Compound & Case & Functional & Remark & Transition level above valence band of In0.5Ga0.5As (+2/+1) [eV] \\
\hline
arsenic vacancy with Cl added, close to the interface between Al2O3 and As-terminated In0.5Ga0.5As(001) & 1.1 Å into the In0.5Ga0.5As from interface 1, the upper As-terminated (001) face of In0.5Ga0.5As against Al2O3 & HISS & one site in one model; one charge is only metastable; the glass itself may hold the carrier; the same calculation in HSE06 missed its lab check & 0.97 \\